ordered PbSe₀.₅Te₀.₅, atomically thin sheet by GW (G0W0@r²SCAN) -> theoretical smallest direct gap 1.848 eV
C₆H₆BIO₂ (space group P1̄), at 0.5 GPa by HSE06+D3 -> theoretical smallest direct gap 4.364 eV
Y₂C₃N₆ (space group C2/m) by PBEsol -> theoretical smallest direct gap 2.547 eV
C₂H₆Te₂ (space group P2₁2₁2₁) by r²SCAN+D3(BJ) -> theoretical smallest direct gap 2.505 eV
ordered Mg₀.₅Zn₀.₅Se (space group R3m) by GW (G0W0@PBEsol) -> theoretical smallest direct gap 2.703 eV
In2PbCl2Br2 (space group C2/m), -1.2% biaxial strain in the (001) plane by DD-r²SCANH -> theoretical smallest direct gap 3.015 eV
MgZn₆Te₇ (space group R3m), (112̄0) biaxial strain, ε = +0.75% by HSE06 -> theoretical smallest direct gap 2.183 eV
Ga₅AlP₂As₄ (space group Pmm2), shear strain of +5.4% between the [010] and [001] directions by GW (G0W0@PBE) -> theoretical smallest direct gap 1.629 eV
tetradymite-type Bi₂Te₂Se, under uniaxial strain of +4.5% in the [112̄0] direction by HSE06+D3 -> theoretical smallest direct gap 0.381 eV, elastic strain energy 11.95 meV/atom, uniaxial stress σ (positive in tension) 2.502 GPa; vs experimental value: unstrained Bi2Te2Se (R-3m): band gap = 0.29 eV (maximum of Bi2Te3-Bi2Se3 alloy series, near this composition)
magnesium germanium arsenide (space group I4̄2d), at 0.5 GPa by DD-PBE0 -> theoretical smallest direct gap 1.233 eV
C2H5O3Re (space group P21/c), at 6 GPa by HSE06+D3 -> theoretical smallest direct gap 4.694 eV
sodium tantalate (space group Cmcm) by r2SCAN -> theoretical smallest direct gap 2.925 eV; vs experimental value: NaTaO3 (orthorhombic perovskite, Pnma): band gap = 4.0 eV